{"formula": "Br₆PbSrTl₂", "sg": "R3", "xc": "SevenNet-l3i5 (machine-learned potential)", "arithmetic mean of the Voigt and Reuss shear moduli [GPa]": 4.98, "modulus of elasticity (Hill average) [GPa]": 13.69, "highest zone-center phonon frequency of the computed cell [cm⁻¹]": 128.9, "Poisson's ratio (Hill)": 0.375, "polycrystalline longitudinal sound velocity [km s⁻¹]": 2.270, "transverse elastic wave velocity in the polycrystal [km s⁻¹]": 1.014}
{"formula": "Ag₃GaSr", "sg": "I4mm", "xc": "PET-OMat-S (machine-learned potential)", "arithmetic mean of the Voigt and Reuss shear moduli [GPa]": 10.54, "modulus of elasticity (Hill average) [GPa]": 29.67, "elastic constant C11 [GPa]": 79.10, "elastic constant C12 [GPa]": 28.24, "elastic constant C13 [GPa]": 51.09, "elastic constant C33 [GPa]": 61.81}
{"formula": "ordered Sn₀.₅Ge₂.₅N₄", "sg": "Pm", "xc": "GGA-PBEsol", "arithmetic mean of the Voigt and Reuss shear moduli [GPa]": 64.89, "modulus of elasticity (Hill average) [GPa]": 169.2, "highest zone-center phonon frequency of the computed cell [cm⁻¹]": 914.9, "Poisson's ratio (Hill)": 0.304, "empirically estimated Vickers hardness [GPa]": 9.798, "polycrystalline longitudinal sound velocity [km s⁻¹]": 6.527}
{"formula": "Ag₂Cs₂KP₂Rb", "sg": "Pm", "xc": "SevenNet-l3i5 (machine-learned potential)", "arithmetic mean of the Voigt and Reuss shear moduli [GPa]": 5.96, "modulus of elasticity (Hill average) [GPa]": 15.71, "highest zone-center phonon frequency of the computed cell [cm⁻¹]": 285.1, "Poisson's ratio (Hill)": 0.319, "polycrystalline longitudinal sound velocity [km s⁻¹]": 2.345, "transverse elastic wave velocity in the polycrystal [km s⁻¹]": 1.210}
{"formula": "Ge₂Mg₂N₃P", "sg": "C2", "xc": "PET-OMAD-S (machine-learned potential)", "arithmetic mean of the Voigt and Reuss shear moduli [GPa]": 56.19, "modulus of elasticity (Hill average) [GPa]": 145.1, "highest zone-center phonon frequency of the computed cell [cm⁻¹]": 670.9, "E_mix (ref. MgGeP₂ and MgGeN₂, both I4̄2d) [meV/atom]": 121.4, "Poisson's ratio (Hill)": 0.291, "polycrystalline longitudinal sound velocity [km s⁻¹]": 6.892}
{"formula": "ordered W₁.₅Mo₁.₅Ru", "sg": "P4̄m2", "xc": "PET-OMat-S (machine-learned potential)", "arithmetic mean of the Voigt and Reuss shear moduli [GPa]": 60.26, "modulus of elasticity (Hill average) [GPa]": 167.9, "elastic constant C11 [GPa]": 308.0, "elastic constant C12 [GPa]": 240.2, "elastic constant C13 [GPa]": 239.5, "elastic constant C33 [GPa]": 310.7}
{"formula": "AsO₁₀SbTa₂", "sg": "P4̄", "xc": "SevenNet-0 (machine-learned potential)", "arithmetic mean of the Voigt and Reuss shear moduli [GPa]": 48.34, "modulus of elasticity (Hill average) [GPa]": 115.1, "highest zone-center phonon frequency of the computed cell [cm⁻¹]": 927.8, "E_mix (ref. TaAsO₅ and TaSbO₅, both P4/n) [meV/atom]": 12.16, "Poisson's ratio (Hill)": 0.190, "polycrystalline longitudinal sound velocity [km s⁻¹]": 4.461}
{"formula": "ordered HfTe₀.₂₅Se₀.₇₅", "sg": "C2", "xc": "GGA-PBEsol", "arithmetic mean of the Voigt and Reuss shear moduli [GPa]": 71.75, "modulus of elasticity (Hill average) [GPa]": 182.3, "highest zone-center phonon frequency of the computed cell [cm⁻¹]": 234.1, "E_mix (ref. HfSe and HfTe, both I41md) [meV/atom]": 41.51, "Poisson's ratio (Hill)": 0.270, "polycrystalline longitudinal sound velocity [km s⁻¹]": 4.496}
{"formula": "Ga₂O₇Si₂", "sg": "Fd3̄m", "xc": "MACE-MPA-0 (machine-learned potential)", "arithmetic mean of the Voigt and Reuss shear moduli [GPa]": 70.01, "modulus of elasticity (Hill average) [GPa]": 191.3, "elastic constant C11 [GPa]": 486.6, "elastic constant C12 [GPa]": 114.3, "elastic constant C44 [GPa]": 31.23, "Poisson's ratio (Hill)": 0.366}
{"formula": "CuAgB2S4", "sg": "I-4", "xc": "PET-OMAD-S (machine-learned potential)", "arithmetic mean of the Voigt and Reuss shear moduli [GPa]": 45.25, "modulus of elasticity (Hill average) [GPa]": 119.5, "highest zone-center phonon frequency of the computed cell [cm⁻¹]": 645.6, "E_mix (ref. CuBS₂ and AgBS₂, both I4̄2d) [meV/atom]": 28.30, "Poisson's ratio (Hill)": 0.321, "polycrystalline longitudinal sound velocity [km s⁻¹]": 6.160}
{"formula": "SnGeSi2O8", "sg": "C2/m", "xc": "PET-OMAD-S (machine-learned potential)", "arithmetic mean of the Voigt and Reuss shear moduli [GPa]": 145.2, "modulus of elasticity (Hill average) [GPa]": 364.3, "Poisson's ratio (Hill)": 0.254, "polycrystalline longitudinal sound velocity [km s⁻¹]": 8.855, "transverse elastic wave velocity in the polycrystal [km s⁻¹]": 5.085, "Debye temperature from elastic wave velocities [K]": 801.0}
{"formula": "molybdenum diboride (MoB₂)", "sg": "Pmmn", "experimental value": "MoB2 (phase not stated): Young's modulus 569 GPa, Debye temperature 534 K (calorimetric, low temperature, acoustic modes only convention, low-temperature heat capacity)", "xc": "PET-OMAD-S (machine-learned potential)", "arithmetic mean of the Voigt and Reuss shear moduli [GPa]": 174.8, "modulus of elasticity (Hill average) [GPa]": 431.8, "Poisson's ratio (Hill)": 0.235, "polycrystalline longitudinal sound velocity [km s⁻¹]": 8.511, "transverse elastic wave velocity in the polycrystal [km s⁻¹]": 5.010, "Debye temperature from elastic wave velocities [K]": 784.9}
{"formula": "BaGe₂O₆Sr", "sg": "Fm3̄m", "xc": "GGA-PBEsol", "arithmetic mean of the Voigt and Reuss shear moduli [GPa]": 122.3, "modulus of elasticity (Hill average) [GPa]": 296.2, "Poisson's ratio (Hill)": 0.211, "polycrystalline longitudinal sound velocity [km s⁻¹]": 7.042, "transverse elastic wave velocity in the polycrystal [km s⁻¹]": 4.261, "Debye temperature from elastic wave velocities [K]": 621.3}
{"formula": "NbVW", "sg": "P3m1", "xc": "MACE-MPA-0 (machine-learned potential)", "arithmetic mean of the Voigt and Reuss shear moduli [GPa]": 67.34, "modulus of elasticity (Hill average) [GPa]": 184.5, "elastic constant C11 [GPa]": 310.0, "elastic constant C12 [GPa]": 182.7, "elastic constant C13 [GPa]": 205.5, "elastic constant C33 [GPa]": 324.7}
{"formula": "Be₂SSe₃Zn₂", "sg": "Cm", "xc": "PET-MAD-S 1.6+D3(BJ) (machine-learned potential)", "arithmetic mean of the Voigt and Reuss shear moduli [GPa]": 44.07, "modulus of elasticity (Hill average) [GPa]": 110.6, "highest zone-center phonon frequency of the computed cell [cm⁻¹]": 549.1, "E_mix (ref. BeZnSe₂ and BeZnS₂, both Cm) [meV/atom]": 13.41, "Poisson's ratio (Hill)": 0.255, "polycrystalline longitudinal sound velocity [km s⁻¹]": 5.375}
{"formula": "As₄O₇", "sg": "P1̄", "xc": "GGA-PBEsol", "arithmetic mean of the Voigt and Reuss shear moduli [GPa]": 34.00, "modulus of elasticity (Hill average) [GPa]": 77.59, "Poisson's ratio (Hill)": 0.141, "polycrystalline longitudinal sound velocity [km s⁻¹]": 4.124, "transverse elastic wave velocity in the polycrystal [km s⁻¹]": 2.666}
{"formula": "AlCuPt", "sg": "Ama2", "xc": "EAM (force field)", "arithmetic mean of the Voigt and Reuss shear moduli [GPa]": 30.65, "modulus of elasticity (Hill average) [GPa]": 85.36, "Poisson's ratio (Hill)": 0.393, "polycrystalline longitudinal sound velocity [km s⁻¹]": 3.871, "transverse elastic wave velocity in the polycrystal [km s⁻¹]": 1.628, "Debye temperature from elastic wave velocities [K]": 229.2}
{"formula": "Sr3Ag2Cd2P4", "sg": "P-3m1", "xc": "GGA-PBEsol", "arithmetic mean of the Voigt and Reuss shear moduli [GPa]": 38.42, "modulus of elasticity (Hill average) [GPa]": 95.63, "elastic constant C11 [GPa]": 135.4, "elastic constant C12 [GPa]": 46.38, "elastic constant C13 [GPa]": 32.23, "elastic constant C33 [GPa]": 86.81}
{"formula": "MoNbP₃Zr", "sg": "R3", "xc": "PET-MAD-S 1.6 (machine-learned potential)", "arithmetic mean of the Voigt and Reuss shear moduli [GPa]": 112.8, "modulus of elasticity (Hill average) [GPa]": 272.8, "elastic constant C11 [GPa]": 245.7, "elastic constant C12 [GPa]": 83.19, "elastic constant C13 [GPa]": 106.2, "elastic constant C33 [GPa]": 353.9}
{"formula": "CaNi₄P₂Si", "sg": "P4/mmm", "xc": "PET-OMat-S (machine-learned potential)", "arithmetic mean of the Voigt and Reuss shear moduli [GPa]": 64.44, "modulus of elasticity (Hill average) [GPa]": 165.9, "elastic constant C11 [GPa]": 235.8, "elastic constant C12 [GPa]": 67.39, "elastic constant C13 [GPa]": 90.01, "elastic constant C33 [GPa]": 205.0}
{"formula": "NbRuMo2", "sg": "P4/mmm", "xc": "PET-OMAD-S (machine-learned potential)", "arithmetic mean of the Voigt and Reuss shear moduli [GPa]": 76.92, "modulus of elasticity (Hill average) [GPa]": 209.0, "elastic constant C11 [GPa]": 353.7, "elastic constant C12 [GPa]": 190.2, "elastic constant C13 [GPa]": 196.1, "elastic constant C33 [GPa]": 342.2}
{"formula": "NbRh7", "sg": "Fm-3m", "xc": "PET-MAD-S 1.6 (machine-learned potential)", "arithmetic mean of the Voigt and Reuss shear moduli [GPa]": 130.6, "modulus of elasticity (Hill average) [GPa]": 332.8, "elastic constant C11 [GPa]": 365.7, "elastic constant C12 [GPa]": 185.2, "elastic constant C44 [GPa]": 167.3, "Poisson's ratio (Hill)": 0.274}
{"formula": "Na3Ag3Sb2", "sg": "R-3m", "xc": "GGA-PBEsol", "arithmetic mean of the Voigt and Reuss shear moduli [GPa]": 14.12, "modulus of elasticity (Hill average) [GPa]": 36.60, "elastic constant C11 [GPa]": 60.09, "elastic constant C12 [GPa]": 19.34, "elastic constant C13 [GPa]": 15.66, "elastic constant C33 [GPa]": 49.28}
{"formula": "calcium metatantalate (CaTa₂O₆)", "sg": "P4/mmm", "xc": "PET-OMat-S (machine-learned potential)", "arithmetic mean of the Voigt and Reuss shear moduli [GPa]": 92.45, "modulus of elasticity (Hill average) [GPa]": 240.2, "elastic constant C11 [GPa]": 416.4, "elastic constant C12 [GPa]": 60.26, "elastic constant C13 [GPa]": 104.1, "elastic constant C33 [GPa]": 425.4}
{"formula": "CaRhAl4Si2", "sg": "P4/mmm", "xc": "PET-OMAD-S (machine-learned potential)", "arithmetic mean of the Voigt and Reuss shear moduli [GPa]": 46.89, "modulus of elasticity (Hill average) [GPa]": 119.3, "elastic constant C11 [GPa]": 142.9, "elastic constant C12 [GPa]": 52.15, "elastic constant C13 [GPa]": 59.77, "elastic constant C33 [GPa]": 158.1}
{"formula": "IrPtSn₄", "sg": "P4/mmm", "xc": "GGA-PBEsol", "arithmetic mean of the Voigt and Reuss shear moduli [GPa]": 39.72, "modulus of elasticity (Hill average) [GPa]": 107.3, "elastic constant C11 [GPa]": 166.3, "elastic constant C12 [GPa]": 95.24, "elastic constant C13 [GPa]": 97.41, "elastic constant C33 [GPa]": 169.5}
{"formula": "AsGaInN", "sg": "Pmc2₁", "xc": "GGA-PBEsol", "arithmetic mean of the Voigt and Reuss shear moduli [GPa]": 41.48, "modulus of elasticity (Hill average) [GPa]": 108.7, "Poisson's ratio (Hill)": 0.311, "empirically estimated Vickers hardness [GPa]": 6.263, "polycrystalline longitudinal sound velocity [km s⁻¹]": 4.967, "transverse elastic wave velocity in the polycrystal [km s⁻¹]": 2.603}
{"formula": "BaMnSn", "sg": "P4/nmm", "xc": "PET-OMat-S (machine-learned potential)", "arithmetic mean of the Voigt and Reuss shear moduli [GPa]": 14.98, "modulus of elasticity (Hill average) [GPa]": 38.56, "highest zone-center phonon frequency of the computed cell [cm⁻¹]": 156.4, "Poisson's ratio (Hill)": 0.287, "polycrystalline longitudinal sound velocity [km s⁻¹]": 3.038, "transverse elastic wave velocity in the polycrystal [km s⁻¹]": 1.660}
{"formula": "Fe₃IrSc₂", "sg": "R3̄m", "xc": "SevenNet-l3i5 (machine-learned potential)", "arithmetic mean of the Voigt and Reuss shear moduli [GPa]": 55.38, "modulus of elasticity (Hill average) [GPa]": 146.0, "elastic constant C11 [GPa]": 221.3, "elastic constant C12 [GPa]": 109.4, "elastic constant C13 [GPa]": 85.00, "elastic constant C33 [GPa]": 205.9}
{"formula": "BCo₂GeLa", "sg": "I4mm", "xc": "MACE-MPA-0 (machine-learned potential)", "arithmetic mean of the Voigt and Reuss shear moduli [GPa]": 49.52, "modulus of elasticity (Hill average) [GPa]": 127.5, "elastic constant C11 [GPa]": 180.7, "elastic constant C12 [GPa]": 44.48, "elastic constant C13 [GPa]": 79.43, "elastic constant C33 [GPa]": 130.4}
{"formula": "Al₄As₂NP", "sg": "I4̄", "xc": "GGA-PBEsol", "arithmetic mean of the Voigt and Reuss shear moduli [GPa]": 50.29, "modulus of elasticity (Hill average) [GPa]": 128.7, "elastic constant C11 [GPa]": 143.3, "elastic constant C12 [GPa]": 74.61, "elastic constant C13 [GPa]": 76.25}
{"formula": "SnSi11", "sg": "Pmm2", "xc": "r²SCAN", "arithmetic mean of the Voigt and Reuss shear moduli [GPa]": 63.59, "modulus of elasticity (Hill average) [GPa]": 154.6, "Poisson's ratio (Hill)": 0.216, "empirically estimated Vickers hardness [GPa]": 9.603, "polycrystalline longitudinal sound velocity [km s⁻¹]": 7.917}